MgMn2NP (space group No. 63) / r2SCAN meta-GGA / mean atomic volume: 11.2 Å³/atom